DFT results

At the r2SCAN level, Pt9Al2Sn (space group P4/mmm) shows a reflectance at 450 nm of 64 %, a reflectance at 550 nm of 63 %, a reflectance at 633 nm of 64 % and a reflectance at 650 nm of 64 %.
According to r2SCAN, Sr2Ir2CuSi3 (space group Amm2) has a N(EF) of 0.42 per eV per atom.
According to HSE06, InRbIBr (space group P4/mmm) has a computed Eg of 2.27 eV.
According to r2SCAN, L21 InAu2Pr has a L* of 85, an a* (CIELAB colour) of 0.00, a CIELAB b* of 23 and a CIELAB chroma of 23.
According to r2SCAN, Zn8RuY3 (space group R3m) has an average Bader volume of Y of 15.8 Å3, an average Bader volume of Ru of 22.4 Å3 and an average Bader volume of Zn of 17.1 Å3.
According to HSE06, C12H11N3O3 (space group P-1) has a computed minimum direct band gap of 2.87 eV and a computed energy gap including spin-orbit interaction of 2.84 eV.
At the r2SCAN+rVV10 level, Ti2CF2 (space group P-3m1) shows a bulk modulus K of 87 GPa.
According to r2SCAN, Y2PtCuAl4 (space group Amm2) has a Re(ε) at 633 nm of -0.11 and an imaginary permittivity ε″ at 633 nm of 24.
At the r2SCAN level, Ag3MgLa4 (space group Pmmm) shows a position of the reflectivity dip of 600 nm and a reflectivity at the dip wavelength of 53 %.
At the r2SCAN+rVV10 level, TlPaCl6 (space group R-3) shows an average Bader volume of Tl of 32.5 Å3, an average Bader volume of Pa of 17.6 Å3 and an average Bader volume of Cl of 33.3 Å3.
At the r2SCAN+rVV10 level, FeMnCuTe3 (space group P2_1/m) shows a volume dependence of the magnetic moment, ∂ln m/∂ln V of 0.25 and a bulk modulus under hydrostatic loading of 23.5 GPa.
According to r2SCAN, Zn9Ag2Pd (space group P-1) has a closest Pd–Zn contact distance of 2.64 Å, a smallest zinc–zinc separation d_min of 2.66 Å and a closest Ag–Zn contact distance of 2.70 Å.
At the r2SCAN+SOC level, ZnCdLi2P2 (space group R3m) shows a spin splitting of the valence band of 0.00 meV and a SOC-induced conduction-band spin splitting of 0.00 meV.
At the r2SCAN level, Cu5IrMg6 (space group Cmmm) shows a plasma frequency ωp of 6.32 eV, a root mean square (RMS) electron velocity on the Fermi surface of 8.10 ×10⁵ m/s, a ρ·λ of 10.4 ×10⁻¹⁶ Ω m², a smallest intraband plasma frequency of 6.06 eV, a Drude plasma energy (maximum over directions) of 6.53 eV and a ρλ product along the best axis of 9.94 ×10⁻¹⁶ Ω m².
At the r2SCAN level, BaMgRhGa2 (space group P4/mmm) shows a N(EF) of 0.52 per eV per atom.
According to r2SCAN, ZrCaNa2Si2O7F2 (space group P2_1/c) has an absolute value of eQV_zz/h at the zirconium nucleus of 18.9 MHz and a Zr NQR frequency ν_NQR (highest line) of 5.10 MHz.
At the r2SCAN level, GaRh5Ca2P2 (space group P4/mbm) shows an average volume per atom of 15.6 Å³ per atom.
At the r2SCAN+rVV10 level, AlN2H6Br3 (space group C2/m) shows an occupation n_4p per Br atom of 5.5 and a centroid of the occupied Br 4p PDOS (E_VBM = 0) of -1.43 eV.
At the r2SCAN+rVV10 level, Sr(H2PO4)2 (space group P1) shows a closest H–O contact distance of 0.98 Å, a closest P–O contact distance of 1.50 Å and a closest Sr–O contact distance of 2.49 Å.
According to r2SCAN, AlPt2ScBa (space group I-4m2) has an interband imaginary permittivity ε″ at 0.5 eV of 67, an interband imaginary permittivity ε″ at 0.75 eV of 28, an interband imaginary permittivity ε″ at 1 eV of 25, an interband imaginary permittivity ε″ at 1.25 eV of 23, an interband imaginary permittivity ε″ at 1.5 eV of 17 and an interband imaginary permittivity ε″ at 2 eV of 16.
At the r2SCAN+rVV10 level, CsRb3Br4 (space group Cmmm) shows a computed minimum direct band gap of 4.82 eV.
At the HSE06 level, cotunnite-type BaBrCl shows a computed minimum direct band gap of 5.61 eV, a computed energy gap including spin-orbit interaction of 5.48 eV and a computed smallest direct gap including spin–orbit coupling (SOC) of 5.48 eV.
According to r2SCAN, Ag4LaCaSi4 (space group P4/mmm) (remark: metallic, and in good metals electrons carry most of the heat) has a ratio of bulk to shear moduli (K/G) of 1.76, a longitudinal speed of sound of 5.09 km s⁻¹, a transverse acoustic velocity of 2.89 km s⁻¹, an average elastic wave velocity vm of 3.22 km s⁻¹, a Debye temperature (ΘD) of 356 K and a κ_min of 0.84 W m⁻¹ K⁻¹.
At the r2SCAN+SOC level, Na2ZnSiTe4 (space group I-42m) shows a spin splitting of the valence band of 28 meV, a SOC-induced conduction-band spin splitting of 4 meV and a conduction band spin splitting parameter αc of 0.18 eV Å.
At the r2SCAN+U+rVV10 level, MnSO3·3H2O (space group P2_1/c) shows a me* of 7.00 m0.
According to r2SCAN, Cm2Tl3Pb3 (space group Pmmm) has a total moment μ_tot of 0.00 μB per formula unit.
At the r2SCAN level, Sn3Ta12As (space group Pmmm) shows an average interband ε₂ between 800 and 2500 nm of 35.
According to HSE06, AuAgCa2P2 (space group P-6m2) has a computed energy gap including spin-orbit interaction of 0.00 eV.
According to r2SCAN, WMgSrBaO6 (space group F-43m) has an n-type DOS effective mass of 3.3 m0, an effective density of states for electrons at T = 300 K of 1.5e+20 per cm³, an energy difference between the first and second conduction bands of 0.60 eV, an effective mass of a hole (m*h) of 2.1 m0, a hole DOS mass mdh of 6.5 m0 and an effective density of states in the valence band at 300 K of 4.2e+20 per cm³.
At the r2SCAN level, Al2NiHf3C (space group Fd-3m) shows an absolute value of eQV_zz/h at the nickel nucleus of 3.05 MHz, a Ni NQR frequency ν_NQR (highest line) of 1.52 MHz, an Al-site Vzz of -0.06 ×10²¹ V/m², an asymmetry parameter of the electric field gradient at Al of 0.00, an absolute value of eQV_zz/h at the aluminum nucleus of 0.212 MHz and an Al NQR frequency ν_NQR (highest line) of 0.063 MHz.
According to r2SCAN, Zn2Sc (space group Imma) has an interband imaginary permittivity ε″ at 3 eV of 9.2 and an interband imaginary permittivity ε″ at 5 eV of 13.
According to r2SCAN, AlRhFeMn (space group P-4m2) has a N(EF) of 0.47 per eV per atom.